First-principles data

DFT (r2SCAN) predicts that BaLaAgS3 [Cmcm] (+1.5% uniaxial strain along [001]) (remark: without LO-TO splitting) has a highest zone-center phonon of 265 cm⁻¹.
DFT-PBEsol gives Bi2VSbO8 [I-4] (at 5 GPa) a calculated smallest direct gap of 2.231 eV.